We ran hybrid DFT (HSE06) on the (001) surface of Ca3Cu2O5 [Immm] (ending in O over Ca, from the bulk band edges) and found that its ionisation energy is 4.72 eV.
When a vacancy on the tellurium sublattice in Mg<sub>2</sub>Cd<sub>3</sub>TeS<sub>4</sub> [I-4m2, tetragonal] is calculated with DD-RSH-CAM, the (2+/0) thermodynamic transition level above the valence band edge is 0.97 eV, the (2+/0) thermodynamic transition level below the conduction band edge is 1.34 eV, the (0/-) thermodynamic transition level above the valence band edge is 1.65 eV, the (0/-) thermodynamic transition level below the conduction band edge is 0.65 eV, the (-/2-) thermodynamic transition level above the valence band edge is 1.95 eV and the (-/2-) thermodynamic transition level below the conduction band edge is 0.36 eV.